DFT results

Compound	Symmetry	System	Theory	Theoretical E<sub>g</sub> [eV]	measured
TaCo3	P63/mmc	-	r2SCAN	0.00	-
cubic Fe<sub>4</sub>Ru<sub>7</sub>CuSn<sub>4</sub>	P-43m, No. 215	-	r2SCAN	0.00	-
rhombohedral ScNb<sub>2</sub>C<sub>2</sub>	R-3m, No. 166	-	PBEsol	0.00	-
monoclinic YAl<sub>3</sub>S<sub>6</sub>	P2<sub>1</sub>/c, No. 14	-	r²SCAN+rVV10	2.19	-
monoclinic VSb<sub>3</sub>S<sub>6</sub>	P2<sub>1</sub>/m, No. 11	-	r²SCAN+rVV10	0.47	-
monoclinic TiWO<sub>5</sub>	Cc, No. 9	-	r²SCAN+rVV10	2.62	-
tetragonal TaMoO<sub>4</sub>	I4<sub>1</sub>md, No. 109	-	HSE06	1.76	-
SnHfTe₃	No. 62	-	r2SCAN	0.58	-
tetragonal V<sub>5</sub>Si<sub>3</sub>	I4/mcm, No. 140	-	HSE06	0.00	band gap 0 eV (metallic, no gap)
tetragonal Na<sub>3</sub>Cd<sub>4</sub>VS<sub>8</sub>	P-4, No. 81	start: HSE06	GW (G0W0 from HSE06)	2.42	-
C14H8N2Se	P21	-	HSE06	1.29	-
orthorhombic LiNi<sub>3</sub>O<sub>4</sub>	Cmmm, No. 65	-	HSE06	1.63	-